Calculated properties

formula; space group; method; result
BeB2Te4; I-4; r2SCAN+rVV10; mean atomic volume 22.2 Å3/atom
Cs₂HgS₂; Pbam; DD-r2SCANH with spin-orbit coupling; computed energy band gap 4.33 eV
double perovskite Ba₂LuNbO₆; -; r2SCAN, of the electrons alone, at long wavelengths; "refractive index (RI) 2.132; Δn 0.000"
NaLi₂Sb; I4̄m2; r2SCAN; mean atomic volume 20.1 Å3/atom
Zr₂N₂S; P6₃/mmc; r2SCAN; electronic dielectric permittivity εel (r2SCAN meta-GGA) 8.59
MgRh3SiB; P-62m; PBEsol, quasi-harmonic to first order; "mean linear thermal expansivity at 300 K calculated with the PBEsol functional 10.0 10⁻⁶/K; average linear thermal expansion coefficient from 300 to 1000 K calculated with PBEsol 11.0 10⁻⁶/K; mode-averaged Grüneisen parameter at 300 K calculated with the PBEsol functional 2.13; PBEsol thermal pressure coefficient at 300 K 6.19 MPa/K"
TiTa2Ge2; P4/mbm; r2SCAN; mean atomic volume 16.2 Å3/atom
BaGeSe₃; Cmc2₁; r2SCAN+rVV10; magnetic moment 0.00 μB per atom